DFT results

According to r2SCAN-D4//PBE0-D3(BJ), the gas-phase reaction Mg(NHMe)2 → MgH(NHMe) + HN=CH2 (remark: not checked against measurements; the saddle lies below the separated products) has a ΔH‡_298K for a single step of 116.6 kJ/mol. At the r2SCAN+rVV10 level, H-adsorbed RuAl(110) (θ = 4.0 H/nm², initially adsorbate-free surface) (surface unit cell of 1.00 nm²) (remark: from a provisional projection; r2SCAN+rVV10's magnetism here may be an artefact) shows a mean H-Ru ICOHP for added H bonded to 2 Ru of -1.84 eV and a mean BO(H–Ru) by ICOBI, added H bonded to 2 Ru of 0.26.